Calculations on hexagonal Ag2V3S6Te(10-10) in P-62m (9.4 Å thick layer) with SG4 (remark: doubtful: it includes the strain energy of another functional's geometry) yield an E_surf of 1.10 J m-2.
With PET-OMat-S (machine-learned potential), we obtain for tetragonal Ir3Co4Pt(110) in P4mm (3.7 Å thick layer) an E_surf of 2.46 J m-2.
Calculations on triclinic InAlSe2(010) in P-1 (20.2 Å thick layer) with TM (remark: doubtful: it includes the strain energy of another functional's geometry) yield an E_surf of 0.23 J m-2.
Calculations on cubic Rb2NbCl6(111) in Fm-3m (5.7 Å thick layer) with r2SCAN yield an E_surf of 0.09 J m-2.
With N12, we obtain for the (10-11) surface of SrAg2Te2 in P-3m1 (7.1 Å film) (remark: doubtful: it includes the strain energy of another functional's geometry) an E_surf of 0.11 J m-2.
Calculations on the (100) surface of Ba3Sr3Mg2 in Immm (8.9 Å film) with HSE06 (remark: doubtful: it includes the strain energy of another functional's geometry) yield an E_surf of 0.36 J m-2.
With HSE12s, we obtain for the (100) surface of SrZn2InGa in I4mm (8.8 Å film) (remark: doubtful: it includes the strain energy of another functional's geometry) an E_surf of 0.84 J m-2.
Calculations on tetragonal Mo4BSi(101) in P4/mcc (5.5 Å thick layer) with r2SCAN yield an E_surf of 2.67 J m-2.
With SevenNet-0 (machine-learned potential), we obtain for orthorhombic DyAlO3(001) (5.2 Å thick layer) an E_surf of 1.26 J m-2.
With PBEsol, we obtain for orthorhombic YbF3(010) in Pnma (10.1 Å thick layer) an E_surf of 0.46 J m-2.
With LDA, we obtain for the (11-20) surface of BaNi3 in R-3m (8.1 Å film) (remark: doubtful: it includes the strain energy of another functional's geometry) an E_surf of 1.80 J m-2.
Calculations on the (10-11) surface of Ti7Ni6 in R-3m (4.1 Å film) with HISS (remark: doubtful: it includes the strain energy of another functional's geometry) yield an E_surf of 2.43 J m-2.
Calculations on tetragonal Sr2Pd2Ag(100) in P4/mbm (7.4 Å thick layer) with HSE06 (remark: doubtful: it includes the strain energy of another functional's geometry) yield an E_surf of 0.67 J m-2.
Calculations on monoclinic KAgInCl6(100) in C2 (6.9 Å thick layer) with PET-OMAD-S (machine-learned potential) yield an E_surf of 0.12 J m-2.
With PBEsol, we obtain for the (100) surface of GdScSb in P4/nmm (8.6 Å film) an E_surf of 1.22 J m-2.
With N12, we obtain for tetragonal Sc4RuCo(100) in I422 (15.6 Å thick layer) (remark: doubtful: it includes the strain energy of another functional's geometry) an E_surf of 1.51 J m-2.